| compound | space group | system | method | remark | segregation energy to the dislocation with E_F at VBM + 0.57 eV, sign chosen so that positive means attraction [eV] | segregation energy to the dislocation with E_F at VBM + 1.74 eV, sign chosen so that positive means attraction [eV] |
|---|---|---|---|---|---|---|
| hexagonal SiC | No. 186 | Al substituting for Si at the C-core vacancy-type Frank partial dislocation, 4H polytype, b = 1/4[0001], ξ along ⟨11-20⟩, faulted (0001) plane, lowest-energy core among those searched, 12.3 Å line length per defect | DFT (r2SCAN) | this method missed its lab check in Si | 1.45 | 0.81 |